Calculated properties

cleavage of Hf-O in Hf(OH)3-OTi(OH)3 (cluster model for doped/mixed HfO2) by HCl, in water (reactants plus 3 explicit H2O, preformed etchant complex conc. 1 M, incoming group attaches to the metal first) was studied in PBE0-D3(BJ)/SMD//B3LYP-D4 (remark: this method missed its lab check; includes the metal's uptake of water; the metal may hold too few waters; forms with a further bridge, which can be much lower, were left out), where its ΔG‡(TS1) vs. separated reactants (Hf–Cl formation, 25 °C) equals -15.8 kJ mol⁻¹, its Gibbs free energy of the first intermediate (bond intact, new non-water ligand on the metal) relative to the separated reactants at 25 °C equals -46.0 kJ mol⁻¹, its Gibbs energy ΔG at 25 °C of transition state 2 (2 hydrogen transfers) referenced to infinitely separated reactants equals -9.2 kJ mol⁻¹, its relative Gibbs energy ΔG of INT2 (bond uncleaved, incoming non-water group bound to the metal, 25 °C, separated reactants as zero) equals -20.0 kJ mol⁻¹ and its ΔG(TS3, Hf–O cleavage) vs. separated reactants at 25 °C equals -1.5 kJ mol⁻¹. A C atom (in C6H16HfN2; bonded to 3 H and C; one of 2 alike) of the adsorbed product of the step O-H* + O-Hf(NEtMe)3* → (O)2Hf(NEtMe)2* + HNEtMe (earlier: Hf(NEtMe)4 binds at O-H and loses NEtMe as HNEtMe) on amorphous Ta2O5 with 4.7 OH groups/nm² (surface concentration Γ = 0.79 nm⁻²) was studied in r2SCAN ΔSCF on r2SCAN+rVV10 geometries (remark: its lab check passed, but had no case like this; one small patch, and a learned potential made the glass; the surface is metastable, as it has a lower form; the product may have lower forms), where its C 1s core ionization energy (relative to the vacuum level of the surface with no adsorbate, calibrated using one experimental peak) equals 289.42 eV. An O atom (bonded to 1 In and 3 Zn; 3.17 Å from the defect) at interstitial H (charge +1; as a hydroxyl; nearest metals Ga at 2.4 Å, Zn at 2.6 Å, Zn at 2.6 Å, Ga at 2.8 Å and Zn at 3.1 Å) in non-crystalline In–Ga–Zn oxide with [In]:[Ga]:[Zn] = 1:3:6 was studied in HSE06 on r2SCAN geometries (remark: such values missed their lab check; a learned potential made the glass; the sign means little, as η is near 1), where its ¹⁷O quadrupole coupling C_Q (eQV_zz/h) equals -1.71 MHz. Within HSE06-D3(BJ)//r2SCAN+rVV10, the etch step (*Si)(*SiF)SiF2 + HCl(g) → (*Si)SiClF2 + *SiHF (HCl breaking the Si-Si chain bond; once the site has reacted with 1 F2) on F-terminated Si(110) (one F per surface Si atom) (cell area 1.25 nm²) (remark: r2SCAN+rVV10 missed its lab check on barriers) is found to have an Ea (from the adsorbed state) of 1.75 eV, a TS energy relative to isolated reactants of 1.53 eV, a back-reaction barrier of 1.87 eV and a largest energy rise from any state to a later one on the reaction profile (overall barrier) of 1.75 eV. Within r2SCAN+rVV10 on rescaled rev-vdW-DF2 geometries, outward hopping of O atoms at the NiSi(010) surface with Ni/Si termination (b < a < c setting, least strongly bound O of an adlayer of 5.2 nm⁻² (3/cell), others kept on the surface, most stable subsurface site (≤ 2.15 Å deep) → most stable surface site) (remark: not checked against measurements; a whole plane shifted sideways, so it may depend on the slab's size; metastable, as a structure with a displaced host atom lies lower; a lower route may have been missed) is found to have an overall activation barrier Ea (not ZPE-corrected) of 0.39 eV. Within DFT (PBEsol), one adsorbed Ir atom on an Pt(111) substrate (remark: the same calculation in r2SCAN+rVV10 missed its lab check on barriers) is found to have an adatom migration barrier for hopping in the most favourable direction of 0.361 eV and an Ea (exchange mechanism, adatom with surface atom) of 1.219 eV. The ligand transfer F* + Hacac → acac* + HF, which hands acac to a top Ga atom (originally bonded to 6 F) on sixfold-coordinated site on GaF3(01-12) (2.01 nm² supercell) was studied in ωB97M-V//r2SCAN+rVV10 (remark: not checked against measurements), where its E_ads before reaction (negative = bound) equals -2.22 eV and its energy of reaction between the separated reactants and the separated products equals -1.33 eV. Within LAK on r2SCAN geometries, an O atom (bonded to 1 In and 2 Zn; 3.86 Å from the defect) at an O vacancy with one H 2.3 Å away (charge +1; as H on metal; the missing O was bonded to 1 In, 1 Ga and 1 Zn; the metals nearest to the vacant site are In at 2.1 Å, Zn at 2.4 Å, Ga at 3.3 Å, In at 3.5 Å and Zn at 3.7 Å) in amorphous InGaZnO4 of low density (5.24 g/cm³) (remark: such values missed their lab check; a learned potential made the glass; includes a lasting rearrangement of the glass) is found to have a ¹⁷O quadrupole coupling C_Q (eQV_zz/h) of 2.35 MHz. Within r2SCAN+rVV10//rev-vdW-DF2, the step Ru(OH)* + H* → Ru* + H2O* on the Al/Ru-terminated RuAl(110) surface (remark: the same calculation in rev-vdW-DF2 missed its lab check; the saddle is only one stage's, and another may be higher; DFT didn't follow the whole path; the slab's lower magnetic state isn't used) is found to have a ΔE‡ from the separately adsorbed reactants of 1.52 eV. Within G0W0@r2SCAN + r2SCAN relaxation energies, substitutional Bi on the In site in ordered In0.25Al0.75As (P-43m) (ordered alloy) (remark: spin-orbit coupling matters here, and is left out; not converged with the cell's size; not checked against measurements) is found to have a (+/2+) defect level above the top of the valence band of 0.61 eV and a (0/+) defect level above the top of the valence band of 1.09 eV. Ni on Pt's site beside a vacancy of Se in free-standing monolayer 1T-PtSe2 was studied in r2SCAN+rVV10 (remark: depends on the cell's size; not checked against measurements), where its complex binding energy for neutral defects (energy released on pairing) equals 0.28 eV. An O atom (neighbours Zn at 1.95 Å (which has 5 O), Zn at 1.98 Å (4 O), Zn at 1.99 Å (4 O), Zn at 2.02 Å (4 O)) in non-crystalline Ga-Zn oxide of metal composition Ga:Zn = 1:5 (quenched, defect-free, sample ID 3, 1 eV broadening applied, energy calibrant: measured ZnO peak) was studied in LAK with a full core hole on r2SCAN geometries (remark: not checked against measurements; a learned potential made the glass), where its cross section at the 1st of 5 maxima in the O K-edge NEXAFS spectrum equals 0.83 Mb, its oxygen K-edge photoabsorption cross section at peak 2 of 5 equals 0.90 Mb, its σ_peak (O K-edge XAS, peak 3 of 5) equals 0.68 Mb, its O K-edge XAS intensity at the top of peak 4 of 5 (as a cross section) equals 0.61 Mb and its O K-edge XAS intensity at the top of peak 5 of 5 (as a cross section) equals 0.41 Mb. A C atom (in C8H13Pt; bonded to 3 C and Pt) of the adsorbed product of the step Pt(MeCp)Me3 → Pt(MeCp)Me2* + Me* on bare Cu(111) slab (surface concentration Γ = 1.14 nm⁻²) was studied in r2SCAN ΔSCF on r2SCAN+rVV10 geometries (remark: not checked against measurements; the product may have lower forms), where its core-level C 1s binding-energy shift (relative to C bonded to 3 C and Pt in gaseous Pt(MeCp)Me3, after adding the adsorbate-free surface's work function) equals -0.71 eV, its initial-state part of the C 1s shift (relative to C bonded to 3 C and Pt in gaseous Pt(MeCp)Me3, after adding the adsorbate-free surface's work function) equals 1.30 eV and its final-state (screening) part of the C 1s shift (relative to C bonded to 3 C and Pt in gaseous Pt(MeCp)Me3, after adding the adsorbate-free surface's work function) equals -2.01 eV. Within DFT (r2SCAN), an H interstitial defect near the Al2SiO5–GaN(0001) interface (GaN side of interface 1 ((0001) Ga face, adjoining Al2SiO5), distance 1.8 Å, bonded neighbors 1 N for charge +1 and 1 Ga for charge -1) (remark: one site in one model; one charge is only metastable; the H stays a proton, with its electrons on the stack's own atoms; the same calculation in HSE06 missed its lab check) is found to have a +1/0 CTL relative to the GaN VBM of 2.62 eV. Within r2SCAN+rVV10, the etch step *AsH + HBr(g) → Br (on 1 In) + *AsH-H (HBr splitting its H-Br bond; once the site has reacted with 1 HBr) on clean (110) facet of In0.5Ga0.5As (cell area 1.46 nm²) (remark: the alloy is an ordered stand-in; charges from the smooth valence density) is found to have a net Bader charge on the Ga atom involved in the reaction at the transition state of 0.74 e, a net Bader charge on the As atom involved in the reaction at the transition state of -0.26 e, a net Bader charge on the Br atom involved in the reaction at the transition state of -0.44 e and a net Bader charge on the H atom involved in the reaction at the transition state of 0.09 e. An interstitial Mo atom in alpha-GaN (charge +2, spin 1, about Cs symmetry, nucleus: Ga with 4 N at 1.94 to 1.96 Å, 3.68 Å from the atom with the most spin, mean of 2 alike) was studied in DD-PBE0 on HSE06 geometries, where its ⁶⁹Ga quadrupole coupling constant equals 6.56 MHz and its ∫(ρ↑ − ρ↓) dV over the atom's Voronoi cell equals 0.007 electrons.